formula  symmetry  case  theory  remark  result
adsorbed SiOH on Mo(110)  -  -  rev-vdW-DF2  -  shortest adsorbate-to-substrate Si–Mo bond distance 2.45 Å; oxygen–hydrogen bond length in the adsorbate 0.97 Å; oxygen–silicon bond length in the adsorbate 1.66 Å
amorphous Ga-Zn-O with Ga:Zn = 1:1  -  Zn atom (bonded to 5 O at 1.99 to 2.35 Å), quenched, defect-free, sample ID 1  HSE06 on r2SCAN geometries  such values missed their lab check; a learned potential made the glass  nuclear quadrupole coupling constant C_Q of ⁶⁷Zn -15.3 MHz
t-PbTiO3(001) (space group P4mm) between VN(001) electrodes in short circuit  -  17 cation planes thick, ending in PbO, rock-salt VN strained to fit the film, abrupt single-domain model, planes counted from the interface that the polarization points away from  r2SCAN+rVV10  not checked against measurements; the electrode is strained by up to 5.3%  local cation–anion polar displacement normal to the interface at cation plane 1 0.66 Å; local cation–anion polar displacement normal to the interface at cation plane 2 0.41 Å; local cation–anion polar displacement normal to the interface at cation plane 3 0.53 Å; local cation–anion polar displacement normal to the interface at cation plane 4 0.37 Å; local cation–anion polar displacement normal to the interface at cation plane 5 0.50 Å; local cation–anion polar displacement normal to the interface at cation plane 6 0.36 Å
gas-phase reaction HfCpCl3 + cyclo[NHSiH2NHSiH2] → Hf(cyclo[NSiH2NHSiH2])Cl3 + CpH  -  second reactant: a molecular model of a silazane ring of two Si; surface modeled: silicon nitride  r2SCAN-D4//ωB97X-D3(BJ)  not checked against measurements; a structure keeps a stray imaginary mode  enthalpy of reaction at 298 K 58.9 kJ/mol
clean surface of InGaZnO4 in the amorphous phase  -  O atom (in C2H5O; bonded to C, and to 2 Zn of the surface) of reacted Si(OEt)4 (split into C6H15O3Si (on O and Zn) and C2H5O (on Zn)), surface coverage 0.86 nm⁻²  HSE06 ΔSCF on r2SCAN+rVV10 geometries  its lab check passed, but had no case like this; one small patch, and a learned potential made the glass; other products may be lower  O 1s binding energy (referenced to the vacuum level of the adsorbate-free surface, calibrated to one measured line) 536.96 eV; E_B(O 1s) − E_B(substrate O 1s) 0.91 eV
Zr-substituted beta-Ga2O3 (C2/m, Ga-site fraction 1.67%, dopant concentration 6.3×10²⁰ cm⁻³)  -  ordered array of neutral impurities, 6 nearest-neighbor O, pure host's r2SCAN lattice, spin-orbit coupling neglected  r2SCAN meta-GGA  the same calculation in HSE06 missed its lab check  calculated band gap change of the undoped host at the same electron concentration in a jellium background -0.008 eV; shift of the absorption edge to higher energy in the dopant-free host with the same number of extra electrons in jellium 0.840 eV; electron optical mass in the jellium-doped pure host at equal carrier density 0.389 m_0; unscreened plasma energy E_p of the undoped host with an equal conduction-electron density on a uniform positive background 1.50 eV
amorphous SiO2 with 4.1 OH per nm²  -  reaction O-H* + Hf(NMe2)4 → O-Hf(NMe2)3* + HNMe2 (Hf(NMe2)4 = tetrakis(dimethylamido)hafnium) at a full inhibitor layer of tris(dimethylamino)(methyl)silane (bound by SiMe(NMe2)3 + H* → SiC5H15N2* + C2H7N; 1.4 per nm²), 1.45 nm² cell  HSE06-D3(BJ)//r2SCAN+rVV10  not checked against measurements; one patch of a glass that a learned potential made; the slab has a lower form  transition-state energy relative to the separated reactants -0.43 eV; E_TS − E_IS, with the adsorbed state as initial state (IS) 0.56 eV; reaction energy from the separated reactants to the adsorbed products -1.14 eV; reaction energy including product desorption, relative to the separated reactants -0.95 eV
a-Al2O3 with OH coverage of 7.2 nm⁻²  -  W atom (in C12H31N4W; bonded to 4 N, and to O of the surface) of reacted W(NtBu)2(NMe2)2 (turned into C12H31N4W (with H from the slab, on O)), surface coverage 0.45 nm⁻²  HSE06 ΔSCF on r2SCAN+rVV10 geometries  its lab check passed, but had no case like this; one small patch, and a learned potential made the glass; the surface is metastable, as it has a lower form; its calibration, in a metal, may not carry over; other products may be lower; less sure for a transition metal in a compound  W 4f7/2 binding energy (referenced to the vacuum level of the adsorbate-free surface, calibrated to one measured line) 39.26 eV
alpha-Si3N4  P31c, trigonal  Sb incorporated on the Si sublattice, Wyckoff position 6c, coordinated by 4 N at an average distance of 1.74 Å  G0W0 from r2SCAN + r2SCAN relaxation energies  an unsure finite-size correction; the carriers may be the host's own; a charge may not be stable; the host's gap may be too narrow; not converged with the cell's size; not checked against measurements  triple acceptor level (-2/-3) above E_v 5.88 eV
anatase TiO2  I4_1/amd, tetragonal  C incorporated on the O sublattice neighboring an O vacancy, ground-state configuration along the migration path  DFT (PBEsol)  a rival form or path lies close; not checked against measurements  defect relaxation volume for q = 0 7.7 Å³
subsurface O interstitial in Cu(111)  -  most stable subsurface site within 2.15 Å of the surface, 2.0 O per nm²  BEEF-vdW on rescaled rev-vdW-DF2 geometries  the same calculation in rev-vdW-DF2 missed its lab check on pure metals  energy change on absorbing O from H2O(g) and releasing H2(g) (negative if energetically favourable) 2.10 eV; energy referenced to oxygen adsorbed on the surface 1.31 eV
removal of one fluorine atom from an isolated GeFCl2 molecule to leave GeCl2  -  -  ωB97M-V//ωB97X-D3(BJ)  not checked against measurements  ΔE_diss(0 K) 3.11 eV
Ni1 Si1  Pnma, orthorhombic  Co incorporated on the Ni sublattice  r2SCAN meta-GGA  not checked against measurements  dissolution energy of Co with elemental bulk Co and Ni as reference states -0.03 eV
amorphous In-Ga-Zn oxide (In:Ga:Zn = 5:1:3)  -  Zn atom (with a share of the trapped electrons; neighbours O at 1.93, 2.13 and 2.35 Å; nearest metal In at 2.79 Å; 1.62 Å from the defect) at an O vacancy (charge 0; the missing O was bonded to 3 In and 1 Zn; nearest metals Zn at 1.6 Å, In at 2.0 Å, In at 2.2 Å, In at 2.4 Å and In at 3.6 Å)  r2SCAN ΔSCF  not checked against measurements; a learned potential made the glass; it may ionize in a larger cell  Zn 2p binding energy relative to the average for zinc in the defect-free film 0.15 eV
rhombohedral Ni3Se2  -  r2SCAN-relaxed structure  DFT (PBEsol)  -  ballistic conductance per unit area across the (0001) plane 0.373 ×10¹⁵ S/m²; ballistic conductance per unit area across the (10-10) plane 0.390 ×10¹⁵ S/m²; ballistic conductance per unit area across the (11-20) plane 0.389 ×10¹⁵ S/m²; ballistic conductance per unit area across the (10-11) plane 0.397 ×10¹⁵ S/m²
reaction Ru(cyclo[CH2CHCHCHCHCH])(cymene)* → Ru(cymene)* + cyclo[CH2CHCHCHCHCH]* on Ru(10-15)  -  cymene: p-cymene  harmonic transition-state theory on RPBE//rev-vdW-DF2  -  log10 of the rate constant of the forward reaction in s⁻¹ at 200 °C 10.4; log10 of the rate constant of the forward reaction in s⁻¹ at 300 °C 10.8; log10 of the rate constant of the forward reaction in s⁻¹ at 400 °C 11.2; log10 of the backward rate constant in site⁻¹ s⁻¹ at 300 °C and unit coverages 4.0